Computed values

- NaAg2 (Fd-3m), neutral Na vacancy, 24-atom cell, Ag-rich: PBE+D3(BJ) (remark: doubtful: it includes the strain energy of another functional's geometry) defect formation enthalpy ΔH_f 1.50 eV
- monoclinic ordered CdS0.4Se0.2Te0.4 (Cm), neutral vacant S site (VS) (site 1 of 2), 30-atom host supercell, chemical potentials taken from the elemental phases: LDA defect formation enthalpy ΔH_f 3.33 eV